| Formula | Space group | Theory | States at the Fermi level [per eV per atom] |
|---|---|---|---|
| BiSrSb | Cmcm | r2SCAN+rVV10 | 0.24 |